Calculated properties

Task: estimate the HSE06 on r2SCAN+rVV10 geometries result for a vacuum-separated HfO2 (011) slab containing 5 cation planes and constructed from the non-centrosymmetric orthorhombic structure (space group Pca2_1) (polar axis c, bare) (remark: not checked against measurements; it may have no barrier to the lower form; only metastable).
Answer: vacuum level at the polarization's positive face minus that at its negative face -1.65 eV

Q: What does LDA on r2SCAN+rVV10 geometries give for a vacuum-separated ZrO2 (101) slab containing 8 cation planes and constructed from the non-centrosymmetric orthorhombic structure (space group Pca2_1) (polar axis c, with 1 H2O taken up on each face per 37 Å² cell) (remark: not checked against measurements; it may have no barrier to the lower form; sensitive to the arrangement of H; only metastable)?
A: The vacuum level at the polarization's positive face minus that at its negative face is -1.45 eV.

Task: estimate the PBEsol on r2SCAN+rVV10 geometries result for a free-standing wurtzite (P6_3mc) GaN(0001) slab with 7 cation layers (2×2 cell, with 3 × (OH⁻ added on the positive face and H⁺ added on the negative face) per 35 Å² cell) (remark: not checked against measurements; sensitive to the arrangement of H).
Answer: vacuum level at the polarization's positive face minus that at its negative face 0.94 eV